MnAu2Ag6 (C2/m, #12); HSE06; magnetic moment: 0.51 μB/atom